At the r2SCAN on HSE06 geometries level, Zn on Al's site next to a vacancy of Al in wurtzite AlN (space group P63mc) (charge -1, spin 3/2, about Cs symmetry, nucleus: Al with 4 N at 1.83 to 1.90 Å, 3.86 Å from the atom with the most spin, mean of 2 alike) shows a ²⁷Al quadrupolar coupling constant of -6.33 MHz and a ∫(ρ↑ − ρ↓) dV over the atom's Voronoi cell of 0.001 electrons. At the PBEsol on HSE06 geometries level, Ni(Al) in alpha-Al2O3 (space group R-3c, #167) (charge -1, spin 1, about C3 symmetry, nucleus: Al with 6 O at 1.86 to 1.98 Å, 3.49 Å from the atom with the most spin, mean of 3 alike) shows a ²⁷Al quadrupolar coupling constant of -3.96 MHz and a ∫(ρ↑ − ρ↓) dV over the atom's Voronoi cell of 0.001 electrons.